Task: estimate the r2SCAN+rVV10 result for TlUS3 [Pnma].
Answer: bulk modulus B 30 GPa

Task: estimate the DFT (PBE) result for IrO2 [P42/mnm].
Answer: bulk modulus B 269 GPa

Task: estimate the r2SCAN meta-GGA result for hexagonal CaNiAs [P-6m2, No. 187].
Answer: bulk modulus B 82 GPa

Task: estimate the DFT (PBE) result for monoclinic HfMo₄Si₃ [C2/m, No. 12].
Answer: bulk modulus B 214 GPa

Q: What does r2SCAN meta-GGA give for rhombohedral CsCeS₂ [R-3m, No. 166]?
A: The bulk modulus B is 39 GPa.

Task: estimate the DFT (PBE) result for Zr6FeAl2 [P-62m].
Answer: bulk modulus B 105 GPa

Task: estimate the r2SCAN meta-GGA result for LiHfOsSb [F-43m].
Answer: bulk modulus B 162 GPa

Task: estimate the r2SCAN+rVV10 result for rhombohedral Zn₄TlAs₃ [R-3m, No. 166].
Answer: bulk modulus B 52 GPa

Q: What does r2SCAN+rVV10 give for triclinic BiAl₂SbO₆ [P-1, No. 2]?
A: The bulk modulus B is 50 GPa.

Q: What does r2SCAN+U give for rhombohedral CeAlF₆ [R-3, No. 148]?
A: The bulk modulus B is 11 GPa.

Task: estimate the DFT (PBE) result for TmScS3 [Pnma].
Answer: bulk modulus B 75 GPa

Q: What does r2SCAN meta-GGA give for tetragonal UCo₂Si₂ [I4/mmm, No. 139]?
A: The bulk modulus B is 154 GPa.

Task: estimate the r2SCAN+rVV10 result for rhombohedral Tl₄Pb₃Se₅ [R-3m, No. 166].
Answer: bulk modulus B 30 GPa

Task: estimate the DFT (PBE) result for cubic CoB (cobalt monoboride) [P2₁3, No. 198].
Answer: bulk modulus B 284 GPa

Task: estimate the r2SCAN meta-GGA result for triclinic NaF₂(BF₄) [P-1, No. 2].
Answer: bulk modulus B 22 GPa

Task: estimate the r2SCAN meta-GGA result for hexagonal Na₂ZnAu₂Te₃ [P6₃mc, No. 186].
Answer: bulk modulus B 34 GPa

Task: estimate the DFT (PBE) result for cubic HfGa₃ [Pm-3m, No. 221].
Answer: bulk modulus B 96 GPa

Q: What does r2SCAN meta-GGA give for FeOsTe4 [P2/m]?
A: The bulk modulus B is 110 GPa.

Task: estimate the DFT (PBE) result for rhombohedral Ni₅Al₃Si₂ [R-3m, No. 166].
Answer: bulk modulus B 175 GPa

Q: What does r2SCAN+rVV10 give for Ca(O2)2 [C2/m]?
A: The bulk modulus B is 74 GPa.

Task: estimate the r2SCAN meta-GGA result for CmB3C3 [Pm-3n].
Answer: bulk modulus B 261 GPa

Task: estimate the r2SCAN+rVV10 result for rhombohedral CsLuGeS₄ [R-3, No. 148].
Answer: bulk modulus B 30 GPa

Task: estimate the r2SCAN meta-GGA result for orthorhombic Ta₃B₄ [Immm, No. 71].
Answer: bulk modulus B 309 GPa

Q: What does DFT (PBE) give for monoclinic GaAl₃O₆ [P2, No. 3]?
A: The bulk modulus B is 223 GPa.

Task: estimate the r2SCAN+rVV10 result for monoclinic Ba₈PbGe₃ [Pm, No. 6].
Answer: bulk modulus B 24 GPa

Task: estimate the r2SCAN meta-GGA result for CsCl-type IrAl.
Answer: bulk modulus B 252 GPa

Q: What does r2SCAN+rVV10 give for tetragonal Tl₂CdGeTe₄ [I-42m, No. 121]?
A: The bulk modulus B is 27 GPa.

Task: estimate the r2SCAN meta-GGA result for orthorhombic Pd₂PbSn₃ [Fmm2, No. 42].
Answer: bulk modulus B 86 GPa

Task: estimate the r2SCAN meta-GGA result for MoTc2Si [P4/mmm].
Answer: bulk modulus B 286 GPa

Task: estimate the r2SCAN meta-GGA result for Ti4C3N [Pm-3m].
Answer: bulk modulus B 274 GPa

Task: estimate the r2SCAN meta-GGA result for tetragonal MgHf₃Re₂ [P4/mmm, No. 123].
Answer: bulk modulus B 115 GPa

Task: estimate the DFT (PBE) result for hexagonal ScTaN₂ [P6₃/mmc, No. 194].
Answer: bulk modulus B 274 GPa